Within PBEsol on HSE06 geometries, the magnesium-arsenic pair (Mg_Si–As_Si) in 4H-SiC (4H polytype, charge 0, spin 1/2, on the quasi-cubic site of Si and the quasi-cubic site of Si, about C1 symmetry, nucleus: Si with 4 C at 1.87 to 1.89 Å, 1.87 Å from the atom with the most spin) is found to have an atomic spin population (Voronoi partitioning) of 0.010 electrons.
Within DFT-HSE06, Au on Si's site next to Se on Si's site in diamond cubic Si (Fd-3m) (charge +2, spin 1/2, about Cs symmetry, nucleus: Si with 3 Si at 2.32 to 2.38 Å and 1 Au at 2.43 Å, 4.04 Å from the atom with the most spin, mean of 2 alike) is found to have an atomic spin population (Voronoi partitioning) of 0.077 electrons, a s contribution to the site's PAW-sphere spin magnetisation of 0.003 electrons, a net p-electron spin within the atom's projector augmented-wave sphere of 0.026 electrons and a d contribution to the site's PAW-sphere spin magnetisation of 0.003 electrons.
The tin-tin pair (Sn_Hf–Sn_Hf) in monoclinic HfO2 (charge -1, spin 1/2, about C1 symmetry, nucleus: Hf with 7 O at 2.06 to 2.24 Å, 4.0 Å from the atom with the most spin) was studied in DD-PBE0 on HSE06 geometries (remark: this charge is never the stable one), where its atomic spin population (Voronoi partitioning) equals 0.008 electrons.